According to LDA, a neutral vacant Y site (VY) (15-fold site) in AgY5Zn2 in #69 (32-atom cell, from the pure elements) (remark: doubtful: it includes the strain energy of another functional's geometry) has a defect formation energy of 2.5 eV.
At the LDA level, an As dopant on a Se site (AsSe) (next to 1 Bi and 5 Sb) in Bi2Sb4Se3Te6 in #1 (1 in 6) shows a substitution energy of 1.0 eV.
According to GGA-PBEsol, Ag3CuO8Sc4 in #166 has an average electron effective mass of 0.62 m₀.
At the revPBE0 level, Al2Bi3Ga4PSb2 in #1 shows a computed band gap of 0.7 eV.
According to SOGGA11, MgCu2O3 in Pmmn has a density of states within about 0.4 eV of the Fermi energy of 0.377 states/eV per atom.
According to GGA-PBEsol, Y2Ge2O7 in P43212 has a compression modulus of 144 GPa.
At the GGA-PBEsol level, Pt substituting for Cu (site 2 of 2) in MgCu2Zn10 in P-1 (1 in 4) shows a substitution energy of -1.1 eV.
At the r2SCAN+SOC level, the (001) facet of B4BaPt4 in #87 (5.3 Å film) shows a workfunction of 4.1 eV.